Computed values

## amorphous InGaZnO4 with a low mass density of 5.53 g cm⁻³, O atom (neighbours Ga at 1.85 Å (which has 3 O), Ga at 1.86 Å (5 O), Zn at 2.00 Å (4 O); 2.99 Å from the defect) at an O vacancy (charge +1; the missing O was bonded to 1 In and 2 Ga; nearest metals Ga at 1.7 Å, In at 2.2 Å, Ga at 2.5 Å, Zn at 3.0 Å and Ga at 3.5 Å)
r²SCAN results
remark: not checked against measurements; a learned potential made the glass; it may ionize in a larger cell; this form is never the stable one in HSE06
¹⁷O isotropic hfcc: -49.4 MHz
principal ¹⁷O hyperfine coupling constant of smallest magnitude: -38.5 MHz
intermediate-magnitude ¹⁷O A-tensor principal component: -38.8 MHz
principal value of A(¹⁷O) with the largest magnitude: -71.0 MHz

## amorphous InZnO_x (In/Zn = 1/5), O atom (neighbours Zn at 1.98 Å (which has 4 O), Zn at 2.03 Å (4 O), In at 2.11 Å (3 O), In at 2.34 Å (5 O); 3.35 Å from the defect) at an O vacancy holding one H (charge 0; as H on metal; the missing O was bonded to 1 In and 2 Zn; nearest metals In at 1.7 Å, Zn at 2.2 Å, Zn at 2.5 Å, Zn at 2.6 Å and Zn at 3.1 Å)
r²SCAN results
remark: not checked against measurements; a learned potential made the glass; this form is never the stable one in HSE06
¹⁷O isotropic hfcc: -20.6 MHz
principal ¹⁷O hyperfine coupling constant of smallest magnitude: -10.2 MHz
intermediate-magnitude ¹⁷O A-tensor principal component: -10.6 MHz
principal value of A(¹⁷O) with the largest magnitude: -41.0 MHz

## amorphous In-Ga-Zn-O (In:Ga:Zn = 1:2:1), O atom (neighbours Ga at 1.89 Å (which has 5 O), Ga at 1.98 Å (5 O), In at 2.16 Å (5 O); 2.41 Å from the defect) at interstitial H (charge 0; as H on metal; nearest metals Ga at 1.7 Å, Ga at 2.7 Å, In at 2.9 Å, Ga at 3.0 Å and Ga at 3.1 Å)
HSE06 on r²SCAN geometries results
remark: a learned potential made the glass; this form is never the stable one in HSE06
¹⁷O isotropic hfcc: -18.8 MHz
principal ¹⁷O hyperfine coupling constant of smallest magnitude: -6.2 MHz
intermediate-magnitude ¹⁷O A-tensor principal component: -6.4 MHz
principal value of A(¹⁷O) with the largest magnitude: -43.7 MHz

## amorphous In-Ga oxide (In:Ga = 1:1), O atom (neighbours Ga at 1.88 Å (which has 4 O), In at 2.12 Å (6 O), In at 2.25 Å (6 O); 1.91 Å from the defect) at an O vacancy (charge +1; the missing O was bonded to 1 In and 2 Ga; nearest metals Ga at 1.7 Å, Ga at 2.0 Å, In at 2.3 Å, In at 3.5 Å and In at 3.5 Å)
HSE06 on r²SCAN geometries results
remark: not checked against measurements; a learned potential made the glass; this form is never the stable one in HSE06
¹⁷O isotropic hfcc: -64.2 MHz
principal ¹⁷O hyperfine coupling constant of smallest magnitude: -48.5 MHz
intermediate-magnitude ¹⁷O A-tensor principal component: -49.3 MHz
principal value of A(¹⁷O) with the largest magnitude: -94.7 MHz

## amorphous In-Ga-Zn-O (In:Ga:Zn = 1:3:6), O atom (neighbours Ga at 1.88 Å (which has 4 O), Zn at 1.93 Å (4 O), Zn at 1.95 Å (4 O), In at 2.63 Å (4 O); 3.05 Å from the defect) at an O vacancy (charge +1; the missing O was bonded to 1 In and 2 Zn; nearest metals In at 2.0 Å, Zn at 2.5 Å, Zn at 2.9 Å, Zn at 2.9 Å and Zn at 3.0 Å)
LAK on r²SCAN geometries results
remark: not checked against measurements; a learned potential made the glass; it may ionize in a larger cell; this form is never the stable one in HSE06
¹⁷O isotropic hfcc: -69.2 MHz
principal ¹⁷O hyperfine coupling constant of smallest magnitude: -61.7 MHz
intermediate-magnitude ¹⁷O A-tensor principal component: -62.0 MHz
principal value of A(¹⁷O) with the largest magnitude: -83.8 MHz

## amorphous In-Ga-Zn-O (In:Ga:Zn = 3:1:2), O atom (neighbours Zn at 2.00 Å (which has 4 O), In at 2.12 Å (5 O), In at 2.16 Å (4 O), Zn at 2.49 Å (5 O); 2.7 Å from the defect) at an O vacancy (charge +1; the missing O was bonded to 3 In and 1 Zn; nearest metals Zn at 1.7 Å, In at 2.1 Å, In at 2.4 Å, In at 2.7 Å and In at 3.4 Å)
r²SCAN results
remark: not checked against measurements; a learned potential made the glass; it may ionize in a larger cell; this form is never the stable one in HSE06
¹⁷O isotropic hfcc: -57.6 MHz
principal ¹⁷O hyperfine coupling constant of smallest magnitude: -41.5 MHz
intermediate-magnitude ¹⁷O A-tensor principal component: -41.7 MHz
principal value of A(¹⁷O) with the largest magnitude: -89.6 MHz

## amorphous Ga-Zn oxide (Ga:Zn = 1:1), O atom (neighbours Ga at 1.80 Å (which has 4 O), Ga at 1.86 Å (3 O), Zn at 2.03 Å (5 O); 3.07 Å from the defect) at an O vacancy (charge +1; the missing O was bonded to 2 Ga and 1 Zn; nearest metals Ga at 1.7 Å, Ga at 2.9 Å, Zn at 3.0 Å, Ga at 3.0 Å and Ga at 3.7 Å)
HSE06 on r²SCAN geometries results
remark: not checked against measurements; a learned potential made the glass; this form is never the stable one in HSE06
¹⁷O isotropic hfcc: -53.7 MHz
principal ¹⁷O hyperfine coupling constant of smallest magnitude: -44.2 MHz
intermediate-magnitude ¹⁷O A-tensor principal component: -44.9 MHz
principal value of A(¹⁷O) with the largest magnitude: -71.8 MHz

## amorphous In-Ga-Zn oxide (In:Ga:Zn = 1:1:2), O atom (neighbours Ga at 1.86 Å (which has 4 O), In at 2.12 Å (5 O), In at 2.13 Å (5 O); 2.89 Å from the defect) at an O vacancy (charge +1; the missing O was bonded to 2 In and 2 Zn; nearest metals Zn at 1.8 Å, In at 2.2 Å, In at 2.5 Å, Zn at 2.6 Å and Ga at 3.3 Å)
HSE06 on r²SCAN geometries results
remark: not checked against measurements; a learned potential made the glass; this form is never the stable one in HSE06
¹⁷O isotropic hfcc: -89.0 MHz
principal ¹⁷O hyperfine coupling constant of smallest magnitude: -75.0 MHz
intermediate-magnitude ¹⁷O A-tensor principal component: -76.0 MHz
principal value of A(¹⁷O) with the largest magnitude: -115 MHz